[r2SCAN+D3(BJ)] Ag2Bi2O2SSe in P4mm, No. 99, P_S center, 1 in 4: substitution energy E_sub = 2.01 eV